Computed values

At the RPBE//rev-vdW-DF2 level, Al(C2H5)Cl2 adsorbed on the Al/Cu-terminated (101) surface of θ-CuAl2 (remark: the same calculation in rev-vdW-DF2 missed its lab check) shows a binding energy to the surface (negative if bound) of -0.54 eV and a formation energy relative to Al(s), CH4(g), HCl(g) and H2(g) of -1.03 eV.
According to rev-vdW-DF2//r2SCAN+rVV10, pyridine/clean InAs(110) (coverage 0.64 per nm², intact) (remark: the same calculation in r2SCAN+rVV10 missed its lab check) has a ΔE_ads (negative means binding) of -1.05 eV.
At the HSE06-D3//r2SCAN+rVV10 level, BCl3 adsorbed on InP(100)-(2×2), ending in P dimers with one H each (coverage 0.72 per nm², intact) (remark: not checked against measurements) shows a ΔE_ads (negative means binding) of -1.35 eV.
According to optB88-vdW//rev-vdW-DF2, MoBr3 adsorbed on the Si-terminated Mo5Si3(110) surface (remark: the same calculation in rev-vdW-DF2 missed its lab check) has a binding energy to the surface (negative if bound) of -5.13 eV and an E_f [reference phases: Mo(s), HBr(g), H2(g)] of -4.55 eV.
At the RPBE-D3//r2SCAN+rVV10 level, SiHMe3 adsorbed on hydroxylated monoclinic HfO2(001), with 7.6 bridging OH per nm² (coverage 0.95 per nm², intact) (remark: not checked against measurements) shows a ΔE_ads (negative means binding) of -0.65 eV.
According to r2SCAN+rVV10//rev-vdW-DF2, Rh(EtCp)(cod) adsorbed on Rh(111) precovered with 5.7 NH per nm² (1.57 nm² cell, cod: 1,5-cyclooctadiene) (remark: the same calculation in rev-vdW-DF2 missed its lab check on clean surfaces; the slab's lower magnetic state isn't used) has a binding energy to the surface (negative if bound) of -1.26 eV.
According to r2SCAN+rVV10, pyridine adsorbed on α-cristobalite SiO2(101) with 4.9 OCH3 per nm² (coverage 0.61 per nm², intact) (remark: not checked against measurements; distant slab atoms move, so it may depend on the cell's size) has a ΔE_ads (negative means binding) of -0.46 eV.
According to r2SCAN+rVV10, EtOH adsorbed on Cu(100), with half a layer of Cl in fourfold hollows (c(2×2)) (coverage 0.99 per nm², intact) (remark: not checked against measurements) has a ΔE_ads (negative means binding) of -0.29 eV.
At the RPBE//rev-vdW-DF2 level, cyclo[CH2CH2CH2CH2CH2CH2CH2CH2](ads) on Ir(100) (remark: the same calculation in rev-vdW-DF2 missed its lab check) shows a binding energy to the surface (negative if bound) of 0.43 eV and a formation energy referenced to gas-phase CH4 and H2 of 7.23 eV.
According to RPBE-D3//r2SCAN+rVV10, O2 on amorphous Si3N4 (4.3 F and 4.3 NH per nm²) (coverage 0.86 per nm², intact) (remark: not checked against measurements; one small patch, and a learned potential made the glass; the surface is metastable, as it has a lower form; at best metastable, as a reacted form is lower in r2SCAN+rVV10) has a ΔE_ads (negative means binding) of -0.16 eV.
At the rev-vdW-DF2 level, MoF6(ads) on Si-terminated t-MoSi2(112) (F precoverage = 14.5 nm⁻²) (1.24 nm² cell) (remark: this method missed its lab check on clean surfaces; the surface itself rearranges; the layer rearranges into a lower form than its reference; it may split as it lands; the layer has a lower arrangement that the search missed; may include a further rebuilding of the surface) shows a binding energy to the surface (negative if bound) of -0.53 eV.
At the rev-vdW-DF2 level, SiH4 adsorbed on Si-terminated Mo3Si(110) precovered with 8.9 Si per nm² (1.35 nm² cell) (remark: this method missed its lab check on clean surfaces) shows a binding energy to the surface (negative if bound) of -0.28 eV.
According to r2SCAN+rVV10, ClF3 adsorbate on bixbyite In2O3(111) bearing 3.4 bridging F per nm² from fluorination (coverage 0.56 per nm², intact) (remark: not checked against measurements; partly dissociated, with a bond stretched by over 18%; at best metastable, as a reacted form is lower in r2SCAN+rVV10) has a ΔE_ads (negative means binding) of -1.50 eV.
According to RPBE//rev-vdW-DF2, MoCp2Cl2 adsorbed on Mo(110) precovered with 1.7 (Cp) per nm² (1.75 nm² cell) (remark: the same calculation in rev-vdW-DF2 missed its lab check on clean surfaces; an adsorbed state may be short-lived) has a binding energy to the surface (negative if bound) of -0.10 eV.
According to optB88-vdW//rev-vdW-DF2, RuCl2(CO)3 adsorbed on Ru(0001) precovered with 3.9 CH3 per nm² (1.02 nm² cell) (remark: the same calculation in rev-vdW-DF2 missed its lab check on clean surfaces; it may split as it lands) has a binding energy to the surface (negative if bound) of -4.49 eV.
At the ωB97M-V//r2SCAN+rVV10 level, BCl3 on fluorinated MgO(111) with bridging F at a surface density of 13.1 nm⁻² (coverage 1.09 per nm², intact) (remark: not checked against measurements) shows a ΔE_ads (negative means binding) of -0.33 eV.
At the RPBE//rev-vdW-DF2 level, SiH3Cl adsorption on the Ru/Si-terminated CsCl-type RuSi(110) surface bearing 7.2 Cl per nm² (0.97 nm² cell) (remark: the same calculation in rev-vdW-DF2 missed its lab check on clean surfaces; the layer rearranges into a higher form than its reference, and a lower one may exist) shows a binding energy to the surface (negative if bound) of 0.39 eV.
At the ωB97M-V//r2SCAN+rVV10 level, NF3 adsorbed on a freestanding MoS2 monolayer with one S vacancy per 16 top-layer S sites (coverage 0.72 per nm², intact) (remark: not checked against measurements; at best metastable, as a reacted form is lower in r2SCAN+rVV10) shows a ΔE_ads (negative means binding) of -0.25 eV.
According to rev-vdW-DF2//r2SCAN+rVV10, HBr on clean anatase TiO2(001) (coverage 0.78 per nm², intact) (remark: not checked against measurements; the real surface's reconstruction is left out; the surface is metastable, as it has a lower form; at best metastable, as a reacted form is lower in r2SCAN+rVV10; a bond of the surface opens) has a ΔE_ads (negative means binding) of -0.45 eV.
According to RPBE//rev-vdW-DF2, Al(N(CH3)2)3 adsorbed on Al-terminated RuAl(100) precovered with 11.2 F per nm² (1.61 nm² cell) (remark: the same calculation in rev-vdW-DF2 missed its lab check on clean surfaces; the layer rearranges into a higher form than its reference, and a lower one may exist; the search may have missed a lower arrangement of the layer) has a binding energy to the surface (negative if bound) of -0.62 eV.
According to rev-vdW-DF2//r2SCAN+rVV10, SiHMe3 adsorbed on bare Cu2O(111) (coverage 0.81 per nm², intact) (remark: not checked against measurements; at best metastable, as a reacted form is lower in r2SCAN+rVV10) has a ΔE_ads (negative means binding) of -0.98 eV.
At the rev-vdW-DF2//r2SCAN+rVV10 level, PH3 on 1 ML Cl-capped Ge(111) (one Cl atop each top Ge) (coverage 0.80 per nm², intact) (remark: not checked against measurements) shows a ΔE_ads (negative means binding) of -0.14 eV.
According to r2SCAN+rVV10//rev-vdW-DF2, atomic I adsorbed on Si-terminated C54-TiSi2(111) precovered with 5.9 I per nm² (1.36 nm² cell) (remark: the same calculation in rev-vdW-DF2 missed its lab check on clean surfaces; the surface itself rearranges; the layer has a lower arrangement that the search missed) has a binding energy to the surface (negative if bound) of -2.04 eV and a shift in adsorption energy vs. the clean surface (positive if weaker) of 0.41 eV.
At the HSE06-D3//r2SCAN+rVV10 level, pyridine adsorbed on Si(111), with one F on each top Si atom (coverage 0.87 per nm², intact) (remark: not checked against measurements; an idealized termination) shows a ΔE_ads (negative means binding) of -0.38 eV.